DFT results

LaMn2C2 (space group Fddd)
functional: r²SCAN
reflectance (450 nm): 43 %
reflectance (550 nm): 46 %
reflectance (633 nm): 46 %
reflectance (650 nm): 47 %

InNi2Sc (space group Pmma)
functional: r²SCAN
reflectance (450 nm): 53 %
reflectance (550 nm): 56 %
reflectance (633 nm): 57 %
reflectance (650 nm): 59 %

Zr6NbPd5 (space group Immm)
functional: r²SCAN
reflectance (450 nm): 49 %
reflectance (550 nm): 56 %
reflectance (633 nm): 62 %
reflectance (650 nm): 65 %

Al9Pt2Y (space group I4_1/amd)
functional: r²SCAN
reflectance (450 nm): 64 %
reflectance (550 nm): 66 %
reflectance (633 nm): 66 %
reflectance (650 nm): 66 %